Calculated properties

## Sr2NiCu, (10-10) film, approximately 7 Å thick, indexed in the unit cell of the ordered structure
LDA results
workfunction: 3.08 eV

## (110) Sc5Ag4In surface in P4/mmm, 4.8 Å thick film
r²SCAN results
workfunction: 3.70 eV

## (100) MnFe2Ni surface in I4/mmm, 3.5 Å thick film
BEEF-vdW results
workfunction: 4.33 eV

## (100) Sc3Pd7 surface in C2/m, 14.1 Å thick film
r2SCAN+SOC results
workfunction: 3.65 eV

## (10-10) Ti3W3Al2 surface in R32, 10.2 Å thick film
HSEsol results
workfunction: 4.04 eV

## (0001) Pd3Te2 surface in R32, 7.9 Å thick film
HSE results
workfunction: 5.32 eV

## (101) La3ZnIn2 surface in P4/mmm, 10.8 Å thick film
WC results
workfunction: 2.58 eV

## Ta3B2, (101) film, about 9 Å thick, with V for the outermost Ta
HISS results
workfunction: 4.01 eV

## Ti4NbGa3 in I4/mmm, (100) surface, 8.7 Å film
r²SCAN results
workfunction: 4.54 eV

## (100) LaIrRhSnP surface in P4/nmm, 8.2 Å thick film
GGA-PBEsol results
workfunction: 4.00 eV

## (110) Mg3RhCu2 surface in P4/mmm, 11.1 Å thick film
HSE results
workfunction: 4.04 eV

## Sc2TaNbGe2, (001) film, thickness: approx. 15 Å
PBEsol+SOC results
workfunction: 2.73 eV

## Zr3TaSe8 in R-3m, sheet, 2 layers
HSE06+D3(BJ) results
workfunction: 5.03 eV

## (110) Hf3MnIr2 surface in P4/mmm, 9.2 Å thick film
GGA-PBEsol results
workfunction: 4.19 eV

## CoPt, (001) film, about 7 Å thick, with Rh for the outermost Pt
GGA-PBEsol results
workfunction: 5.11 eV

## (101) Zr4CoPd surface in P4/mcc, 8.3 Å thick film
optPBE-vdW results
workfunction: 3.71 eV